Computed values

Calculations on the rock salt AsLa(100) surface (top layer AsLa, then AsLa) with r²SCAN+rVV10 yield a tensile surface stress averaged over directions of 1.0 N/m.
With HSE06, we obtain for the BrRe₃S₄(011) surface (P2₁/c) (top layer Br, then S, from the bulk band edges) an ionization energy of 7.04 eV.
With r²SCAN, we obtain for the B₉Rb₄S₉(010) surface (P1̄) (top layer Rb₃S, then S) a surface energy of 0.12 J/m2.
With r²SCAN+rVV10, we obtain for Ag₂Se (P4/nmm) a nearest neighbours (Ag–Se) of 2.56 Å.
Calculations on the Cr₃Ga₂V₃(101̄1) surface (R32) (top layer V, then VCrGa) with r²SCAN yield a work function of 3.55 eV.
With r²SCAN, we obtain for the Co₄Ga(110) surface (I4/m) (top layer Co, then Co, Co and Co) a work function of 4.37 eV.
Calculations on a neutral barium monovacancy (V_Ba) in Ba₃O₁₂SrTi₄ (I4mm) (lattice site 2a (0 0 0), μ_Ba at the Ba-rich limit) with r²SCAN yield a unrelaxed formation energy of 10.22 eV and a change of net moment of 1.9 μB.
With r²SCAN+rVV10 with HSE06 band edges, we obtain for interstitial Se in MgZnSe2 (P-4m2) (in the growth that favours it most) (remark: further charges may be stable) a formation energy with Fermi level in mid gap of 1.58 eV.
With r²SCAN+rVV10, we obtain for the S₂Sb₂Se(0001) surface (R3̄m) (top layer S, then Sb) a computed gap at face of 0.65 eV.
With r²SCAN with HSE06 band edges, we obtain for a silicon atom occupying a boron lattice site (Si_B) in B₂Cu₂S₃Se (C2) (in the growth regime where the defect forms most readily) a formation energy with Fermi level in mid gap of 1.76 eV.
With r²SCAN, we obtain for the (11-1) surface of β-TaON (P21/c) (ending in O over N, from the bulk band edges) an ionization energy of 6.79 eV.
With r²SCAN+rVV10 with HSE06 band edges, we obtain for a sulfur monovacancy (V_S) in ordered Hg₀.₇₅Cd₀.₂₅S (I4̄2m) (in the growth regime where the defect forms most readily) (remark: further charges may be stable) a formation energy with Fermi level at valence band top (charge +2) of -0.31 eV and a formation energy with Fermi level at valence band top (charge 0) of 1.12 eV.